Simulation summary

Crystal	Symmetry	System	Functional	Remark	Result
zinc-blende GaSb	F-43m	Se on Sb's site	r2SCAN+rVV10 with HSE06 band edges	a further charge may be stable; this method missed its lab check	highest stable charge q 1 e; lowest stable charge state q 0.00 e
Si DB with Si_2O backbonding near the interface of HfO2/SiO2/Si(001)	-	0.5 Å into the Si from interface 4, the lower (001) face of Si against SiO2, total charge 0, reaction: Si-H + HF → Si-F + H2	r2SCAN+rVV10	one path at one site in one model; not checked against measurements	reaction energy ΔEr with non-interacting reactants and non-interacting products -1.40 eV
zinc-blende-type BeO alloyed with Mg at a cation fraction of 25%	-	cell and ions relaxed to zero stress, single Be36Mg12O48 SQS cell	DFT (PBEsol)	not checked against measurements	a 3.994 Å
4H-silicon carbide	-	pair made of a phosphorus-for-silicon substitution and an arsenic-for-silicon substitution, minimum-energy configuration at every charge state	HSE06 hybrid DFT	not checked against measurements	change in defect formation energy at -1.5% volumetric strain under hydrostatic deformation, charge state 0 116 meV; change in defect formation energy at +1.5% volumetric strain under hydrostatic deformation, charge state 0 -117 meV; change in defect formation energy at -2% biaxial strain in the (001) plane for charge state 0 225 meV; change in defect formation energy at +2% biaxial strain in the (001) plane for charge state 0 -372 meV; ΔE_form (-1% strain, uniaxial stress ∥ [100], q = 0, most stable orientation) -8 meV; ΔE_form (+1% strain, uniaxial stress ∥ [100], q = 0, most stable orientation) -108 meV
Ni	Fm-3m	open step along [11-2] on the (111) surface, unreconstructed, one layer high	r2SCAN+rVV10 on rescaled PBEsol geometries	not checked against measurements; fitted to a few narrow terraces	inverse-square step repulsion constant A (A/w² contribution to the step energy per length at separation w) 111 meV Å
a single Ta adatom on Ti(0001) under 3% of biaxial compression	-	-	RPBE	not checked against measurements; the clean slab's structure differs between functionals	lowest-barrier direction's hop activation energy 0.055 eV
HfO2/SiO2 on Si0.75Ge0.25(001) strained to Si	-	Si atom (bonded to 3 Si at 2.31 to 2.33 Å and 1 Ge at 2.37 Å; 4.0 Å from the defect's centre; 6.0 Å into the Si0.75Ge0.25 from the Si0.75Ge0.25/SiO2 interface at the channel's upper face) at C on Si's site with added H (charge 0; spin moment 1 μB; 3.1 Å into the Si0.75Ge0.25 from the Si0.75Ge0.25/SiO2 interface at the channel's upper face) in a stack	HSE06 ΔSCF	atoms' shifts narrowly missed their lab check; one small model of the interface; the alloy is an ordered stand-in; the mean of any spin-split line; the frozen core made Si's shifts 12% too large in test molecules	Si 2p core-level shift relative to the same atom in the defect-free structure -0.08 eV
one O atom on free-standing graphene with a single C vacancy whose 3 rim atoms are replaced by N	-	position: landing site	rev-vdW-DF2 on r2SCAN+rVV10 geometries	-	total magnetization 0.99 Bohr magnetons
Si dangling bond (backed by three O) with added H near the interface of SiO2 on Si(001) under 1.5% biaxial compression	-	3.3 Å into the a-SiO2 from interface 2	HSE06 hybrid DFT	one site in one model	net spin magnetic moment in charge state 0 0.00 Bohr magnetons
indium zinc oxide (amorphous, 1 In per 3 Zn)	-	Zn atom (bonded to 4 O at 1.94 to 2.04 Å), quenched structure 5, no defects	LAK on r2SCAN geometries	such values missed their lab check; a learned potential made the glass; the sign means little, as η is near 1	electric quadrupole interaction constant C_Q(⁶⁷Zn) 13.3 MHz
wurtzite aluminum nitride	P63mc	pair made of interstitial nitrogen and an yttrium-for-aluminum substitution, minimum-energy configuration at every charge state	r2SCAN meta-GGA	not checked against measurements	trap level Et − Ev (0/-) 2.07 eV; dε(0/-1)/dP, referenced to the VBM 4 meV/GPa; pressure coefficient of the (0/-1) transition level relative to the conduction band, as depth below the CBM 38 meV/GPa
clean copper (110) surface	-	ordered monolayer of the thiol C10H5F17S (R-SH → RS* + ½ H2, R = 1H,1H,2H,2H-perfluorodecyl), molecules packed at 3.19 per nm², 2 to a cell	optB88-vdW on rev-vdW-DF2 geometries	this kind of calculation missed its lab check; without the metal adatoms that real thiolates bind; such changes were mostly too negative; noisy by about 0.05 eV; a thicker slab binds a little more weakly	coating-induced work function change 0.73 eV
reaction SiH3N(CH3)2* → N(CH3)2* + SiH3* on Si-terminated PtSi(011) (axes b < a < c) precovered with 3.8 N(CH3)2 per nm²	-	1.58 nm² surface supercell	rev-vdW-DF2	this method missed its lab check on clean surfaces' barriers; it binds differently on the clean surface	ΔETS relative to the clean surface (gas-phase reference for both) 1.01 eV
tetragonal rutile tin dioxide	-	pair made of a zinc-for-tin substitution and an aluminum-for-tin substitution, charge -2, spin 1/2, about Cs symmetry, nucleus: Sn with 6 O at 1.99 to 2.12 Å, 3.67 Å from the atom with the most spin	DD-PBE0 on HSE06 geometries	the isotropic part lacks core polarization	a_iso(¹¹⁹Sn) 11.9 MHz; axial component b of the tin-119 hyperfine tensor (A∥ = A_iso + 2b) -0.46 MHz
RuTi	Pm-3m	palladium diffusing by the vacancy mechanism, Ru-site substitutional–vacancy pair, vacancy also on the Ru site	optB86b-vdW on r2SCAN geometries	the same calculation in r2SCAN missed its lab check; an upper bound	extrinsic diffusion activation energy (fixed vacancy concentration) 3.79 eV
(2×1)-reconstructed Si0.75Ge0.25(001) surface terminated with hydrogen except at the reaction site	-	band of the symmetric Si-H stretch of SiH3 bonded to Si (2 modes per cell) at the reacting site after the step Si2H6(g) → SiH3* + SiH3* (at the two atoms of one dimer (bare Si and bare Si)), 2.4 nm² supercell	DFT (PBEsol)	the product may have lower forms	mean length of the bonds involved in the stretch 1.501 Å
indium zinc oxide (amorphous, 5 In per 1 Zn)	-	Zn atom (bonded to 5 O at 1.92 to 2.14 Å), quenched structure 7, no defects	LAK on r2SCAN geometries	such values missed their lab check; a learned potential made the glass; the sign means little, as η is near 1	electric quadrupole interaction constant C_Q(⁶⁷Zn) -22.8 MHz
F at the coincidence interface of Cu(111) with C-terminated 3C-SiC(-1-1-1)	-	one solute atom per 0.72 nm², matched at 13:9 surface cells, rotated by 13.9°, SiC strained by -1.4% and -1.4%	RPBE	the same calculation in r2SCAN missed its lab check; an idealized interface, with no sites tried inside the SiC; includes a transfer of charge that parted faces wouldn't have	change in Griffith work of interfacial separation per solute atom (Rice-Wang, negative if embrittling), solute on the SiC fracture surface -2.03 eV
hydroxylated monoclinic HfO2(-111) surface (2.3 terminal OH/nm², 2.3 bridging OH/nm²)	-	C atom (in C5CrO5; bonded to O and Cr; C-O 1.15 Å, C-Cr 1.84 Å) of the adsorbed product of the step Cr(CO)6 → Cr(CO)5* + CO, adsorption density 0.76 nm⁻²	r2SCAN on r2SCAN+rVV10 geometries	the product may have lower forms	ground-state QTAIM charge of C 0.89 e
O dangling bond backed by a single Si near the interface of amorphous SiO2 deposited on monolayer MoS2	-	3.4 Å into the a-SiO2 from interface 2	HSE06+D3(BJ)	one site in one model; shallow levels aren't counted	ground-state charge for an electron chemical potential at the VBM of monolayer MoS2 0.00 e; stable defect charge at EC − EF = 0 in 1L MoS2 -1 e
a-InGaZnO (In:Ga:Zn = 2:1:3)	-	O atom (bonded to 2 Ga and 1 Zn at 1.82 to 1.97 Å), quenched structure 6, no defects	LAK on r2SCAN geometries	such values missed their lab check; a learned potential made the glass	¹⁷O quadrupolar coupling constant C_Q 4.92 MHz
the gas-phase dissociation Se(NMe2)2⁺ → Se(NMe2) + NMe2⁺ (rearranged)	-	-	ωB97M-V//ωB97X-D3(BJ)	not checked against measurements	dissociation energy D_0 0.28 eV
amorphous TiSi with one Ti atom replaced by Re	-	mean across local environments, one per site	r2SCAN meta-GGA	a learned potential made the glass	Bader partial charge of rhenium -0.87 e; atomic volume of Re from Bader analysis 20.1 Å3; Re magnetic moment 0 Bohr magnetons; separation of the rhenium atom from its closest neighbor 2.45 Å
clean, distorted cubic TaN(100) surface	-	C atom (bonded to 3 H and C) of intact adsorbed Pt(MeCp)Me3, adsorption density 0.65 nm⁻²	r2SCAN on r2SCAN+rVV10 geometries	the thin slab distorts; the surface is metastable, as it has a lower form; partly dissociated, with a bond stretched by over 18%	ground-state QTAIM charge of C 0.02 e
amorphous In-Zn oxide (In:Zn = 2:1)	-	O atom (bonded to 4 In; 2.91 Å from the defect) at an O vacancy holding two H (charge 0; as two H on metals; the missing O was bonded to 4 In; nearest metals In at 1.7 Å, In at 2.4 Å, In at 2.4 Å, In at 2.8 Å and Zn at 3.7 Å)	r2SCAN meta-GGA	such values missed their lab check; a learned potential made the glass; includes a lasting rearrangement of the glass	¹⁷O quadrupolar coupling constant C_Q 2.85 MHz; EFG tensor asymmetry 0.65
gallium phosphide	F-43m	S_P at the Ga core of the 30° Shockley partial dislocation, Burgers vector 1/6⟨112⟩, line along ⟨110⟩, glide plane (111), core structure: glide set, with its core atoms paired along the line, one defect per 15.4 Å of line	HSE06 on r2SCAN geometries	the same calculation in r2SCAN missed its lab check in Si; includes the potential of a charged line, which depends on the cell	Eb to the dislocation (q = +1, Eb > 0 attractive) 0.42 eV
cubic diamond (carbon)	-	magnesium-vacancy complex, spin-polarized, total moment 2 μB at charge state -2 and 1 μB at charge state -3	HSE06 hybrid DFT	an unsure charge correction; such values missed their lab check	photoluminescence linewidth at 0 K for recombination of a conduction-band electron with the defect in charge state -2 0.15 eV; luminescence band width at 0 K for capture of a hole by the defect with charge -3 0.15 eV
the aqueous cleavage of the Si-H bond of SiH2(SiH3)-H (a cluster model of silicon) by OH⁻ with N(CH3)4⁺	-	3 further explicit waters, etchant at 1 mol/L, its parts already together, associative path	ωB97M-V/SMD//B3LYP-D4	this method missed its lab check	ΔG of the reactant complex vs. separated reactants (25 °C) 27.4 kJ/mol; ΔG‡(TS1) vs. separated reactants (Si–O formation, 25 °C) 45.6 kJ/mol; ΔG of the adduct intermediate with respect to the separate reactants at 25 °C 29.7 kJ/mol; free energy of the second transition state (Si–H bond breaking and hydrogen transfer) with respect to the isolated reactants at 25 °C 64.0 kJ/mol; relative Gibbs energy of the post-reaction complex (25 °C, separated reactants as zero) -59.7 kJ/mol
amorphous In-Zn oxide (In:Zn = 1:5)	-	O atom (bonded to 1 In and 3 Zn; 3.00 Å from the defect) at interstitial H (charge -1; as H on metal; nearest metals Zn at 1.6 Å, Zn at 1.6 Å, Zn at 2.6 Å, Zn at 2.7 Å and Zn at 2.9 Å)	HSE06 on r2SCAN geometries	such values missed their lab check; a learned potential made the glass; the structure isn't a minimum in HSE06; usually not the lowest form at this charge; includes a lasting rearrangement of the glass; the sign means little, as η is near 1	¹⁷O quadrupolar coupling constant C_Q 0.86 MHz
diffusion of the Ni self-interstitial along the coincidence interface of NiAl(110) with O-terminated α-quartz SiO2(0001)	-	periodic interface cell with 15:8 surface cells, 30° between the lattices, SiO2 strain 2.9% × 0.8%	r2SCAN meta-GGA	this method missed its lab check; an idealized interface; metastable, as the host can rebuild around the defect	migration energy along [001] 1.78 eV; migration energy along [1-10] 1.89 eV; lowest-direction migration energy relative to bulk 1.56 eV; migration barrier in the easiest direction minus the bulk's, plus the segregation energy -2.26 eV
wurtzite ZnO containing 25 at.% beryllium relative to total cations	-	(0001) film, +1% biaxial strain, one Zn36Be12O48 SQS, lowest-barrier unconstrained switching path found, 48 f.u.	r2SCAN+rVV10	-	average volume per cation in the transition-state structure 21.25 Å3; c/a ratio in the transition-state geometry 1.616; calculated band gap (at the transition state) 2.06 eV
wurtzite AlN(0001) film sandwiched between two Pt(111) electrodes under short-circuit boundary conditions	-	8 cation planes thick, fcc Pt strained to fit the film, abrupt single-domain model, with 1/3 N removed and 1/3 O added for each outermost cation at its top interface	LDA on r2SCAN+rVV10 geometries	not checked against measurements; an electrode reconstructed; such voltages were far off in lab checks, mostly with the wrong sign	Vbi at D = 0 (top electron barrier minus bottom) -0.43 V